DFT results

porous organosilicate glass (SiCOH) with a CH3:Si ratio of 2:3 (Si27C18O45H54 model), reaction Si-CH3 + H2O → Si-OH + CH4 of one molecule with one Si-CH3 bond, at one 1.84 Å bond picked as typical, with the attacked Si bonded to 3 O and 1 C, and the leaving C to 3 H and 1 Si at angles of 110°, 111° and 111° to the bond, before the molecule comes / r2SCAN+rVV10 (remark: the glass is a bond-switching model) / partial charge of the attacked silicon from Bader analysis: 3.16 e / atoms-in-molecules (AIM) net charge of the leaving carbon: -0.74 e
bare Ag(111), ordered monolayer of the phosphonic acid C8H19O3P (R-PO(OH)2 → RPO3H* + ½ H2, R = octyl), 3.47 molecules per nm², 1 per cell / rev-vdW-DF2 (remark: not checked against measurements) / monolayer formation energy per molecule from the uncoated substrate and the vapor (negative values favorable): -1.65 eV / area-normalized reaction energy with respect to the uncoated substrate and the vapor (negative values favorable): -5.7 eV/nm² / WF of the uncoated surface: 4.81 eV
4H-SiC [#186], defect pair of substitutional Ti on the Si site and a C-site vacancy (TiSi–VC), 4H polytype, charge -1, spin 1/2, on the hexagonal site of C and the quasi-cubic site of Si, about Cs symmetry, nucleus: Si with 3 C at 1.89 to 1.92 Å, 2.75 Å from the atom with the most spin, mean of 2 alike / hybrid DFT (HSE06) (remark: the isotropic part lacks core polarization) / ²⁹Si isotropic hf coupling (A_xx + A_yy + A_zz)/3: -150 MHz / anisotropic HF interaction constant b for ²⁹Si (defined by A∥ = a + 2b): -19.5 MHz
amorphous SiO2 film surface with an areal OH density of 4.1/nm², inhibitor layer of hexafluoroacetylacetone (enol) (bound by Hhfac + OH* → C5HO2F6* + H2O), 1.45 nm² cell / ωB97M-V//r2SCAN+rVV10 (remark: r2SCAN+rVV10 missed its lab check on layers' densities and losses; one patch of a glass that a learned potential made; the full layer is unfavourable at 200 °C and 100 Pa; the slab has a lower form; this layer may not form) / ΔE_rxn per added molecule, 2.1 → 2.8 nm⁻²: 0.33 eV / ΔE_rxn per added molecule, 2.8 → 3.4 nm⁻²: 0.61 eV
Fe + Ir system (two neutral atoms in free space), lowest electronic state found, head-on collision, by centre-of-mass energy / scalar-relativistic ωB97M-V (remark: not checked against measurements; lacks spin-orbit coupling, which matters here) / apsis of the collision at 1 eV: 1.749 Å / apsis of the collision at 3 eV: 1.660 Å / apsis of the collision at 10 eV: 1.490 Å / apsis of the collision at 30 eV: 1.287 Å / apsis of the collision at 100 eV: 1.062 Å
reaction Rh(CH2CHCHCH2)(Cp)* + H* → Rh(CH2CHCHCH2)* + CpH* on Rh(111) / optB88-vdW//rev-vdW-DF2 (remark: this method puts whole depositions too far uphill) / energy of reaction with all species adsorbed separately: -0.05 eV
the third transition state in the aqueous cleavage of the Si-O bond of SiF3-OSiH3 (a cluster model of SiO2) by water (helped by H2SO4), 3 further explicit waters, etchant at 1 mol/L, its parts already together, associative path; at this point: H transfer / B3LYP-D4/C-PCM / Si–O(leaving group) distance: 1.824 Å / absolute value of the imaginary frequency: 410 cm^-1
the reaction chd* → cyclo[CH2CHCHCHCHCH]* + H* on Ru(0001), chd: 1,3-cyclohexadiene / rev-vdW-DF2 / C–H distance in the transition state, breaking bond: 1.39 Å / transition-state imaginary-mode wavenumber with immobile slab atoms, sign dropped: 575 cm^-1 / net Bader charge on the adsorbate in the activated complex: -0.35 e / ZPE difference between transition state and initial state: -0.12 eV